DFT results

We ran r²SCAN+rVV10 on β-MnO2 (P42/mnm) and found that its net spin moment is 0.00 μB per atom.

We ran r²SCAN+rVV10 on K3NaNi2As4 (Pmmn) and found that its net spin moment is 0.00 μB per atom.

When antimony(III) telluride (I-43d, no. 220) is calculated with r²SCAN+rVV10, the net spin moment is 0.00 μB per atom.

We ran r2SCAN on TlFe3Te3 (P63/m) and found that its net spin moment is 0.86 μB per atom.

We ran r²SCAN+U on HgGa2CrCl8 (mercury gallium chromium chloride) (P-4, no. 81) and found that its net spin moment is 0.00 μB per atom.

We ran HSE06 on iron trifluoride (P6322, no. 182) and found that its net spin moment is 0.00 μB per atom.

When Mn2OCl2 (Fdd2) is calculated with HSE06, the net spin moment is 0.00 μB per atom.

When cobalt phosphoselenide (Pmn21, no. 31) is calculated with PBEsol, the net spin moment is 0.00 μB per atom.